Calculations on a Ga vacancy with added 3 H near the interface of Si3N4 on the polar faces of Al0.25Ga0.75N (in the Al₀.₂₅Ga₀.₇₅N layer, 3.2 Å from its metal-polar (0001) boundary with Si₃N₄ (interface 1)) with HSE06 (remark: one site in one model; not checked against measurements) yield a total detachment energy of 3 H to free atoms at unchanged charge state 0 of 14.09 eV, a dissociation energy into 3 free H atoms, Fermi level at midgap of Al₀.₂₅Ga₀.₇₅N of 13.84 eV and a binding energy relative to 3 atomic H (positive if bound), EF = E_VBM + Eg of Al₀.₂₅Ga₀.₇₅N of 8.83 eV.